Computed values

Q: What does PBE0@PBE give for a slab cut parallel to the (100) plane of YPO4 (approximately 10 Å thick, with Se on the outermost O sites)?
A: The CBM depth below vacuum is 1.82 eV.

Task: estimate the PBE+D3(BJ) result for a free-standing 2D crystal of W2NbS4Se2 in Cm, No. 8 (1L).
Answer: cleaving energy 0.59 J m-2

Task: estimate the DFT-r2SCAN result for a free-standing 2D crystal of ordered CrI0.5Br2.5 (remark: doubtful).
Answer: ionization potential 6.70 eV

Task: estimate the DFT-PBE result for Li2VO3 in Cc.
Answer: largest local magnetic moment (spin contribution) 0.814 Bohr magnetons

Task: estimate the DFT-PBE result for the (100) surface of BeZn4Se5 in I-4m2 (4.0 Å film).
Answer: surface energy σ 0.25 J m-2

Task: estimate the DFT-HSE06 result for Fe substituting for Ni in NiO in R-3m (1 in 14).
Answer: calculated energy of the lowest unoccupied state relative to the highest occupied state 2.752 eV, M_tot per cell 2 Bohr magnetons and largest local magnetic moment (spin contribution) 3.580 Bohr magnetons

Task: estimate the r2SCAN+D3(BJ) result for a free-standing 2D crystal of Hf2TiSe6 in C2/m, No. 12 (1L).
Answer: formation energy -1.38 eV/atom

Q: What does HSEsol give for a neutral Ag vacancy in ReAg2Cl6 in R-3 (36-atom cell) (remark: not the ground state)?
A: The calculated widest band gap in the vicinity of the Fermi level is 1.796 eV, the calculated energy of the lowest unoccupied state relative to the highest occupied state is 0.256 eV, the M_tot per cell is 11 Bohr magnetons and the largest local magnetic moment (spin contribution) is 2.566 Bohr magnetons.

Task: estimate the DFT-PBEsol result for O3-LiCoO2.
Answer: unit cell dimension a 2.815 Å, c-axis lattice parameter 13.80 Å, crystal density 5.149 g/cm³, mean nearest-neighbor separation 1.951 Å and avg. distance from Co to its 6 NNs 1.908 Å
Experiment gives LiCoO2 (R-3m) a = 2.813, c = 14.042 Å (layered R-3m, polycrystal, powder XRD Rietveld) and a density of 5.1 g/cm³ (layered, theoretical density).

Task: estimate the vdW-DF-cx result for a molybdenum atom occupying a niobium lattice site in LuNbSe4 in P-6m2, No. 187 (-1% biaxial strain in the (0001) plane, 1/4 doping) (remark: doubtful).
Answer: DOS near E_F (about ±0.4 eV) 0.731 states/eV per atom

Task: estimate the BLYP result for the CaZrNP(11-20) surface in R3m, No. 160 (slab thickness = 7.1 Å).
Answer: ionization potential 3.13 eV

Q: What does MACE-MPA-0 (machine-learned potential) give for neutral antisite indium on the aluminum sublattice in ordered In0.5Al0.5N in P3m1, No. 156 (36-atom supercell, elemental reference states)?
A: The formation energy is 2.62 eV.